ordered Na₀.₈Li₀.₂I (R3̄m)
functional: r2SCAN
hole effective mass (harmonic mean over directions): 0.880 m_e

PGaO₂S (P4mm)
functional: r2SCAN+rVV10
hole effective mass (harmonic mean over directions): 0.533 m_e

LuHBr₂ (P6₃/mmc)
functional: LDA
hole effective mass (harmonic mean over directions): 0.927 m_e

InB₄NP₄ (R3m)
functional: PBEsol
hole effective mass (harmonic mean over directions): 0.418 m_e

GaCd₂CuTe₄ (I4̄)
functional: LDA
hole effective mass (harmonic mean over directions): 0.096 m_e
GH: 20.65 GPa
Young's modulus E in the Hill approximation: 54.70 GPa
elastic constant C11: 70.11 GPa
elastic constant C12: 43.42 GPa

InSc₄YN₆ (P3̄m1)
functional: r2SCAN-L
hole effective mass (harmonic mean over directions): 0.429 m_e

BaNa₄P₂ (R3̄m)
functional: PBEsol
hole effective mass (harmonic mean over directions): 0.714 m_e
GH: 19.13 GPa
Young's modulus E in the Hill approximation: 47.60 GPa
elastic constant C11: 64.80 GPa
elastic constant C12: 22.91 GPa

In₃Na₃SeS₅ (P31m)
functional: PBEsol
hole effective mass (harmonic mean over directions): 0.711 m_e
GH: 25.68 GPa
Young's modulus E in the Hill approximation: 65.46 GPa
highest Γ-point phonon frequency of the simulation cell: 274.9 cm⁻¹
formation energy referenced to the P3̄m1 phases of NaInSe₂ and NaInS₂: 4.066 meV atom⁻¹
Hill-averaged Poisson ratio: 0.275

Al2TeS (C2/m)
functional: r2SCAN+D3(BJ)-ATM
hole effective mass (harmonic mean over directions): 0.591 m_e
highest Γ-point phonon frequency of the simulation cell: 464.1 cm⁻¹
formation energy referenced to the P3̄m1 phases of AlTe and AlS: 39.77 meV atom⁻¹

PdV₂SrS₈ (P3̄)
functional: SOGGA11
hole effective mass (harmonic mean over directions): 0.985 m_e

Mg₆SSe₅ (C2/m)
functional: PBEsol
hole effective mass (harmonic mean over directions): 0.368 m_e
GH: 45.70 GPa
Young's modulus E in the Hill approximation: 111.6 GPa
Hill-averaged Poisson ratio: 0.221
vL (polycrystal): 5.638 km s⁻¹

La₄Se₃OAt₄ (Cm)
functional: r2SCAN+D3(BJ)
hole effective mass (harmonic mean over directions): 1.044 m_e

Zr₂HfO₆ (Cm)
functional: MVS
remark: doubtful
hole effective mass (harmonic mean over directions): 2.017 m_e

Mg₂CaSb₂ (P3̄m1)
functional: LDA
hole effective mass (harmonic mean over directions): 0.209 m_e

TaLi₂NaSSe₃ (Cm)
functional: SG4
remark: doubtful
hole effective mass (harmonic mean over directions): 2.358 m_e

AlLiS₂O₈ (C2/m)
functional: r2SCAN
hole effective mass (harmonic mean over directions): 1.922 m_e

PbIn₂HgCl₄ (C2/m)
functional: r2SCAN
hole effective mass (harmonic mean over directions): 0.658 m_e

SnZn₆O₈ (Fm3̄m)
functional: MS1
hole effective mass (harmonic mean over directions): 0.837 m_e

Na2LaBiTe2S2 (P2/m)
functional: WC
remark: doubtful
hole effective mass (harmonic mean over directions): 0.508 m_e

PbSrSe₂ (R3̄m)
functional: optB88-vdW
hole effective mass (harmonic mean over directions): 0.336 m_e

antimony telluride (Fdd2)
functional: PBEsol
remark: doubtful: the gap is so narrow that the bands may be inverted
hole effective mass (harmonic mean over directions): 0.138 m_e
experiment: Sb2Te3 (trigonal, R-3m): hole mass 0.34 m_e (density-of-states)

BClBrI (P21/m)
functional: SCAN+rVV10
hole effective mass (harmonic mean over directions): 2.370 m_e

Zn₂CdS₃ (P3m1), (112̄0) plane strained biaxially by +2.4%, remaining dimensions unchanged
functional: GLLB-SC
hole effective mass (harmonic mean over directions): 0.512 m_e

ZnSr₂O₃ (Immm)
functional: LDA
remark: doubtful
hole effective mass (harmonic mean over directions): 1.329 m_e

AuCs₅Br₄ (I4/mmm)
functional: PBEsol
hole effective mass (harmonic mean over directions): 0.832 m_e
GH: 5.44 GPa
Young's modulus E in the Hill approximation: 14.19 GPa
elastic constant C11: 19.04 GPa
elastic constant C12: 13.49 GPa

ordered Cd₀.₅Hg₀.₅S₀.₂₅Se₀.₇₅ (Pm)
functional: HSE06
hole effective mass (harmonic mean over directions): 0.203 m_e
formation energy referenced to the Pm phases of Cd₄SSe₃ and Hg₄SSe₃: 1.051 meV atom⁻¹

ordered BeZn₂STe₁.₅Se₀.₅ (C2)
functional: r2SCAN+D3(BJ)
hole effective mass (harmonic mean over directions): 0.322 m_e

K₂CsI₃ (P3̄m1)
functional: r2SCAN
hole effective mass (harmonic mean over directions): 1.361 m_e

Ge₂SnS₂Te (P3m1)
functional: r2SCAN
hole effective mass (harmonic mean over directions): 0.371 m_e

HgAg₂SiSeTe₃ (Cm)
functional: r2SCAN+D3(BJ)
hole effective mass (harmonic mean over directions): 0.190 m_e

AlSc₆N₇ (R3̄)
functional: r2SCAN
hole effective mass (harmonic mean over directions): 0.379 m_e

Sc₂Sr₃O₅Te (P4/mmm)
functional: N12
remark: doubtful
hole effective mass (harmonic mean over directions): 0.623 m_e